First-principles data

crystal	symmetry	system	functional	remark	result
Sc3Ag3Te2Se4	C2/m, monoclinic	shear strain of +2.25% between the [001] and [010] directions	DFT-HSE06	-	⟨dNN⟩ 2.748 Å; shortest Se–neighbor distance in the first coordination shell 2.671 Å; longest center-to-vertex distance in the Se coordination polyhedron 3.031 Å
TiSn2Pt2S10	P3m1, trigonal	fixed TiSn2Pt2Se10 cell	r²SCAN+rVV10	-	⟨dNN⟩ 2.517 Å; mean S-site bond distance (CN = 3) 2.517 Å
BaGe2	P6/mmm	on the lattice of BaSi2	DFT-r2SCAN	-	⟨dNN⟩ 2.749 Å; mean Ge-site bond distance (CN = 3) 2.378 Å
IrGa2O6	Pnnm, orthorhombic	uniaxially strained by +2% along [100], zero transverse strain	DFT-r2SCAN	-	⟨dNN⟩ 1.937 Å; shortest Ir–neighbor distance in the first coordination shell 1.930 Å; longest center-to-vertex distance in the Ir coordination polyhedron 1.954 Å
YPdGeSi	Cmcm, orthorhombic	fixed YNiGeSi cell	DFT-r2SCAN	-	⟨dNN⟩ 2.520 Å; mean Pd-site bond distance (CN = 5) 2.346 Å
BaSrGeS4	P21/m	-2.4% uniaxial strain along [100], other dimensions held	DFT-HSE06	-	⟨dNN⟩ 2.442 Å; shortest S–neighbor distance in the first coordination shell 2.192 Å; longest center-to-vertex distance in the S coordination polyhedron 2.201 Å
BaSr2Lu2O6	I4/mmm	on the lattice of BaSr2Sc2O6	DFT-HSE06	-	⟨dNN⟩ 2.165 Å; mean Lu-site bond distance (CN = 5) 2.082 Å
Co2O3	Ia-3, cubic	fixed Mn2O3 cell	DFT-r2SCAN	-	⟨dNN⟩ 1.918 Å; mean Co-site bond distance (CN = 6) 2.026 Å
MnCo2	Fd-3m, cubic	fixed TiCo2 cell	DFT-r2SCAN	-	⟨dNN⟩ 2.460 Å; mean Mn-site bond distance (CN = 16) 2.758 Å
Ne	Im-3m, cubic	-	HSE06+D3	doubtful: two programs disagree under rVV10	⟨dNN⟩ 2.906 Å; a 3.355 Å; mean Ne-site bond distance (CN = 8) 2.906 Å
Ti2SiGe	C2/m	+1% biaxial strain in the (100) plane, other dimensions held	DFT-r2SCAN	-	⟨dNN⟩ 2.629 Å; shortest Ge–neighbor distance in the first coordination shell 2.637 Å; longest center-to-vertex distance in the Ge coordination polyhedron 3.157 Å
CoNi5	Cmmm	on the lattice of CoPd5	DFT-PBEsol	-	⟨dNN⟩ 2.649 Å; mean Ni-site bond distance (CN = 12) 2.712 Å
H4FeO2Br2	C2/m, monoclinic	uudd state	DFT-PBEsol	-	⟨dNN⟩ 1.391 Å
AgPt4Zn3	I4/mmm	on the lattice of MgPt4Zn3	DFT-r2SCAN	-	⟨dNN⟩ 2.647 Å; mean Ag-site bond distance (CN = 12) 2.791 Å
alpha-SnSe	Pnma, orthorhombic	shear strain of +1.12% between the [010] and [001] directions	r²SCAN+rVV10	-	⟨dNN⟩ 2.755 Å; shortest Sn–neighbor distance in the first coordination shell 2.755 Å; longest center-to-vertex distance in the Sn coordination polyhedron 2.778 Å
MnNbSe3	P21/m	on the lattice of MnVSe3	rVV10	-	⟨dNN⟩ 2.514 Å; mean Nb-site bond distance (CN = 7) 2.706 Å